Computed values

[DFT-r2SCAN] rhombohedral Mn4PuS8 (space group R-3m): d_NN(Mn–S) = 2.40 Å, d_NN(Pu–S) = 2.75 Å
[r2SCAN+rVV10] monoclinic Cs2NaCu2Cl6 (space group C2/m): d_NN(Cu–Cl) = 2.18 Å, d_NN(Na–Cl) = 2.71 Å, d_NN(Cs–Cl) = 3.50 Å
[DFT-r2SCAN] cubic MgPtZn2 (space group Fm-3m): d_NN(Mg–Zn) = 2.68 Å, d_NN(Pt–Zn) = 2.68 Å
[DFT-r2SCAN] orthorhombic Sc3TiP4 (space group Cmmm): d_NN(Ti–P) = 2.55 Å, d_NN(Sc–P) = 2.61 Å
[DFT-r2SCAN] orthorhombic Y3Mg2Pd3In (space group Amm2): d_NN(Mg–Pd) = 2.69 Å, d_NN(Pd–In) = 2.79 Å, d_NN(Y–Pd) = 3.01 Å
[DFT-r2SCAN] orthorhombic ScRhGa (space group Pnma): d_NN(Rh–Ga) = 2.49 Å, d_NN(Sc–Rh) = 2.80 Å
[DFT-r2SCAN] trigonal BaCaPd2In2 (space group P-3m1): d_NN(Pd–In) = 2.79 Å, d_NN(Ca–Pd) = 3.12 Å, d_NN(Ba–In) = 3.70 Å
[r2SCAN+rVV10] monoclinic TlReBr6 (space group C2/c): d_NN(Re–Br) = 2.47 Å, d_NN(Tl–Br) = 3.25 Å